AlPd8 in I4/mmm, No. 139, (001) face, film 7.7 angstroms in thickness; PBEsol; N(E) within ~0.2 eV of EF: 1.183 states/eV per atom
Pt8Fe, (100) slab, film thickness ~8 Å, {110}-oriented with respect to the parent cubic axes, Ag in place of the outermost Pt; r2SCAN; N(E) within ~0.2 eV of EF: 0.544 states/eV per atom; spin polarization around the Fermi energy: -17.03 %; largest local spin magnetic moment μ_spin: 3.459 μB
ordered WSe0.5Te1.5 in Pm, No. 6, two-dimensional crystal, 4 layers thick; HSE06+D3(BJ); N(E) within ~0.2 eV of EF: 0.122 states/eV per atom
Ru3Ti5 in P4/mmm, No. 123; PBEsol; N(E) within ~0.2 eV of EF: 0.700 states/eV per atom; G_VRH: 97.10 GPa; Young's modulus (Voigt–Reuss–Hill average): 249.2 GPa; elastic modulus C11: 376.4 GPa; elastic modulus C12: 102.0 GPa; elastic modulus C13: 115.5 GPa
CuNb2 in I4/mcm, No. 140, (101) face, film 7.6 angstroms in thickness; r2SCAN+SOC; N(E) within ~0.2 eV of EF: 1.199 states/eV per atom
L12 InPt3 in Pm-3m, No. 221, (311) face, film 3.6 angstroms in thickness; PBEsol; N(E) within ~0.2 eV of EF: 0.813 states/eV per atom
Co5MoTi6 in Immm, No. 71, (001) face, film 18.8 angstroms in thickness; PBEsol; N(E) within ~0.2 eV of EF: 0.800 states/eV per atom; spin polarization around the Fermi energy: 4.65 %; largest local spin magnetic moment μ_spin: 0.451 μB
WNb2ZrN4 in P3m1, No. 156, (11-20) face, film 5.9 angstroms in thickness; r2SCAN; N(E) within ~0.2 eV of EF: 0.511 states/eV per atom
Cu3Ba2Se2O2 in I4/mmm, No. 139, (100) face, film 4.0 angstroms in thickness; PBEsol (remark: doubtful); N(E) within ~0.2 eV of EF: 0.442 states/eV per atom
CoFe6 in R-3m, No. 166, (0001) face, film 17.0 angstroms in thickness; HISS (remark: doubtful: the cells may be in different spin or electronic states, so their differences needn't come from the stated change); N(E) within ~0.2 eV of EF: 0.157 states/eV per atom; spin polarization around the Fermi energy: -3.20 %; largest local spin magnetic moment μ_spin: 3.262 μB
ordered ScAs0.5Sb0.5 in P4/mmm, No. 123, (110) face, film 11.2 angstroms in thickness; r2SCAN; N(E) within ~0.2 eV of EF: 0.055 states/eV per atom
ScCoFeGe2 in I-4m2, (100) surface, 3.9 Å film; LDA; N(E) within ~0.2 eV of EF: 0.900 states/eV per atom; spin polarization around the Fermi energy: -28.79 %; largest local spin magnetic moment μ_spin: 1.683 μB